First-principles data

We ran HSE06 on Ir_i in 4H-SiC (net spin 0 μB at charge +1 and 1 μB at charge 0) and found that its mass-weighted displacement ΔQ between the charge states (+1/0) is 3.30 amu^½ Å and its largest displacement of an atom between the charge states (+1/0) is 0.40 Å.